At the HISS level, scandium incorporated on the gallium sublattice neighboring an interstitial fluorine atom in wurtzite gallium mononitride (spin-polarized, total moment 1 μB at charge state 0 and 0 μB at charge state -1) (remark: one charge is never the lowest (negative U); one vibration describes it poorly; such values missed their lab check) shows a ħω_eff, charge state q = 0, along the 0/-1 configuration coordinate of 22 meV, a Huang-Rhys parameter for charge state -1, from the relaxed geometry of charge state 0 of 50, a ħω_eff, charge state q = -1, along the 0/-1 configuration coordinate of 41 meV and an emission FWHM at 0 K for electron capture in charge state 0 of 0.43 eV.
At the r2SCAN ΔSCF on r2SCAN+rVV10 geometries level, a C atom (in C2H7N, which has no bond to the surface; bonded to 3 H and N; one of 2 alike) of reacted Zr(NMe2)4 (split into C6H18N3Zr (on Hf and O) and C2H7N (with H from the slab, with no bond to the surface)) on hydroxylated monoclinic HfO2 (-111) facet with 2.3 terminal OH and 2.3 μ-OH groups per nm² (surface concentration Γ = 0.76 nm⁻²) (remark: not checked against measurements; other products may be lower) shows a C 1s core-level binding-energy shift relative to C bonded to 3 H and N in gaseous Zr(NMe2)4, averaged over 8 such atoms of -0.13 eV, an initial-state part of the C 1s shift (relative to C bonded to 3 H and N in gaseous Zr(NMe2)4, a mean over 8 such atoms) of 0.52 eV and a final-state (screening) part of the C 1s shift relative to C bonded to 3 H and N in gaseous Zr(NMe2)4, a mean over 8 such atoms of -0.65 eV.
According to HISS, a substitutional carbon impurity neighboring a substitutional antimony impurity in diamond cubic elemental silicon (space group Fd-3m) (spin-polarized, total moment 0 μB at charge state +1 and 1 μB at charge state 0) (remark: the pair isn't bound at some charges; the carrier changes its orbital on the way; such barriers missed their lab check, and real ones can be far lower) has a classical hole capture barrier at charge 0 from the configuration coordinate diagram of 0.11 eV.
At the PBEsol level, the P21/c monoclinic phase of Hf0.25Zr0.75O2 with Gd dopants at 6.25% of cation sites and charge-neutralizing O vacancies at 1.56% of sites (σ = 0, single SQS configuration, Zr23Hf7Gd2O63) (remark: not checked against measurements) shows a relative energy with respect to the ferroelectric Pca2_1 phase of -43.4 meV per formula unit.
At the LAK on r2SCAN geometries level, an O atom (bonded to 2 In and 2 Zn; 3.37 Å from the defect) at an O vacancy (charge 0; the missing O was bonded to 3 In; nearest metals In at 1.9 Å, In at 1.9 Å, In at 2.3 Å, Zn at 3.5 Å and Zn at 3.5 Å) in amorphous In-Ga-Zn-O (In:Ga:Zn = 3:1:2) (remark: such values missed their lab check; a learned potential made the glass) shows a C_Q(¹⁷O) of -1.91 MHz.
According to r²SCAN, a Ga atom (bonded to 4 O at 1.81 to 1.87 Å) (the highest in coupling of 3 such) in amorphous Ga-Zn oxide (Ga:Zn = 1:1) (defect-free, quenched sample 8) (remark: such values missed their lab check; a learned potential made the glass) has a nuclear quadrupole coupling constant C_Q of ⁷¹Ga of 14.8 MHz and a quadrupolar asymmetry parameter ηQ of 0.57.
According to r²SCAN, scandium incorporated on the hafnium sublattice neighboring tantalum incorporated on the hafnium sublattice in hafnium zirconate (HfZrO4) (space group Pc) (polar orthorhombic phase, Hf and Zr in alternate (001) planes, charge 0, atom: Ta with 7 O at 1.94 to 2.21 Å, part of the defect) has a ground-state q_Bader(Ta) of 2.94 e.
At the rev-vdW-DF2 on r2SCAN+rVV10 geometries level, one Br atom on free-standing graphene with a divacancy whose 4 rim atoms each carry one H (remark: r2SCAN+rVV10 missed the one such barrier measured; partly strain, at r2SCAN+rVV10's lattice constant) shows an energy of the membrane-crossing transition state relative to the separated atom and sheet of 2.96 eV, a transition-state energy for crossing the sheet vs. ½ Br2 of 4.19 eV and an energy at the highest point of the path through the sheet, relative to an adatom on the pristine sheet of 3.82 eV.
According to DLPNO-CCSD(T)/CBS//B3LYP-D4 plus ωB97M-V/SMD solvation, Si–Si bond scission in SiH3-SiH3 (Si cluster model) by aqueous OH⁻ (no further explicit solvent waters, etchant at 1 M, associative pathway) (remark: this method missed its lab check; no saddle was found, so a constrained structure stands in for it; in ωB97M-V/SMD it lies below a neighboring minimum, so is no barrier from that side; with so few waters the separated reactants lie too high, so the etchant seems too reactive) has a ΔG‡ of TS2 (Si–Si scission, 25 °C) measured from the separated reactants of -12.6 kJ/mol.
At the HSE06 on r2SCAN geometries level, an O atom (bonded to 3 In and 1 Zn at 2.07 to 2.25 Å) in amorphous ternary oxide containing indium and zinc in a mole ratio of 5 to 1 (defect-free quenched configuration #7) (remark: such values missed their lab check; a learned potential made the glass) shows a C_Q(¹⁷O) of 1.60 MHz.
At the HISS level, interstitial O near SiO2 on polar Al0.25Ga0.75N faces (0.4 Å into the amorphous SiO2 from interface 2, the N face, (000-1), of Al0.25Ga0.75N against SiO2, bonded to 1 N + 1 Si at charge +1, bonded to 1 Al + 1 Ga + 1 Si at charge -2, Fermi level at the VBM of Al0.25Ga0.75N, against O2 molecules) (remark: one site in one model; includes a wider rearrangement of the stack; not checked against measurements) shows a formation energy, charge state +1 of -1.30 eV.
At the TASK level, an O vacancy near the interface of amorphous SiO2 on β-Ga2O3(-201) (1.2 Å into the β-Ga2O3 from interface 2, at a site bonded to 3 Ga + 1 Si) (remark: one site in one model; not converged with the cell's size; the same calculation in HSE06 missed its lab check) shows an ε(+2/0) − E_VBM(β-Ga2O3) of 2.84 eV.
According to ωB97M-V/SMD//B3LYP-D4, the first intermediate in the aqueous cleavage of the Ge-Si bond of Ge(OH)-Si at a corner of a ten-atom cage cut from silicon and capped with H, as on a (111) face, with Si elsewhere (a cluster model of SiGe) by OH⁻ (3 further explicit waters, etchant at 1 mol/L, associative path; at this point: adduct) has a Wiberg bond index of the Ge–Si bond to the leaving group of 0.94, an intrinsic atomic orbital partial charge on the central germanium atom of 0.53 e and a q_IAO(leaving Si) of 0.23 e.
According to HSE06, tantalum incorporated on the titanium sublattice in rutile titanium(IV) oxide (spin-polarized, total moment 0 μB at charge state +1 and 1 μB at charge state 0) (remark: depends on the cell's size; such barriers missed their lab check, and real ones can be far lower) has a height of the crossing point above the initial-state minimum in the configuration coordinate diagram, electron capture at q = +1 of 0.05 eV and an electron capture barrier from Marcus theory (initial charge state +1) of 0.06 eV.
According to PBEsol, the band of the antisymmetric C-H stretch of CH3 bonded to C (4 modes per cell) at the reacting site after the step O-H* + SiMe3(NEt2) → O-SiMe2(NEt2)* + CH4 on amorphous SiO2 with 4.1 OH per nm² (1.5 nm² cell) (remark: one small patch, and a learned potential made the glass; the product may have lower forms) has an average bond length for the stretching mode of 1.102 Å.
At the optB88-vdW on rev-vdW-DF2 geometries level, an ordered monolayer of the thiol C4H10S (R-SH → RS* + H*, R = butyl, H* on a surface anion) on bare tetragonal SrTiO3(001), SrO-ended (surface density 4.95 molecules per nm², 3 in each cell) (remark: not checked against measurements; protons moved, so the layer isn't quite the equation's product) shows a per-molecule reaction energy ΔEr (from the uncoated surface and gaseous reactant, ΔEr < 0 favorable) of -1.60 eV.